Calculated properties

Calculations on a bismuth-for-tellurium substitution (BiTe) in WMoS₂Te₂ (#187) (1 out of 8) with rev-vdW-DF2 yield a substitution energy E_sub of 1.05 eV.

With PBE, we obtain for As substituting for Ge in V6OsGe (Pm-3) (1 in 4) a substitution energy E_sub of -0.18 eV.